Simulation summary

compound, space group, system, functional, remark, result
monoclinic (P21/c) HfO2 with N on 3.12% of the anion sites and F on 3.12% of the anion sites, -, "supercell of Hf32O60N2F2, σ_ij = 0 for all components", LDA, not checked against measurements, computed band gap E_g (counting any defect levels) 3.74 eV
ZnInGaO4, R3m, "vacancy on O's site, ordered model, (3 Ga + 1 Zn)-coordinated O site, neutral, 1e20 defects/cm³, averaged over directions", PBEsol (partly with r2SCAN force constants) + T-matrix and Boltzmann transport, "the same calculation in r2SCAN missed its lab check; the real, disordered material conducts heat much less well; a lower structure may have been missed; this charge state may not be the stable one", κ_ph at T = 200 K 32.0 W/(m·K); κ_ph at T = 400 K 14.3 W/(m·K); κ_ph at T = 600 K 9.21 W/(m·K)
the third intermediate in the aqueous cleavage of the Si-O bond of SiF3-OB(OH)2 (a cluster model of borosilicate glass) by HF2⁻, -, "3 further explicit waters, etchant at 1 mol/L, associative path; at this point: adduct", B3LYP-D4/C-PCM, -, length of the Si–O bond to the leaving group 1.976 Å
pristine NiSi(010) in the Pnma setting with b as the smallest lattice parameter, -, "surface Si atom (bonded to 4 Ni and Si, and to O of the adsorbate; level with the adsorbate-free surface's top heavy atom) beside intact adsorbed W(CO)6, at a coverage of 0.89/nm²", r2SCAN on r2SCAN+rVV10 geometries, "the thin slab distorts; the surface is metastable, as it has a lower form; a bond of the surface opens", "ground-state QTAIM charge of Si 1.06 e; Bader charge on core-ionised Si, counting the hole's positive charge 0.33 e"